First-principles data

- vacancy on the Ni sublattice at the Al-terminated (111) surface of CsCl-type NiAl, ideal bulk truncation, energetically most favorable termination: PBEsol (remark: not checked against measurements; this ideal face wouldn't be stable in equilibrium) effective formation energy (stoichiometric bulk reference, 300 °C) 1.04 eV
- the Au adatom on Al/Au-terminated fluorite AuAl2(110), ideal cut: PBEsol (remark: not checked against measurements; may depend on the cell's size; this ideal face wouldn't be stable in equilibrium) effective formation energy (stoichiometric bulk reference, 300 °C) -0.23 eV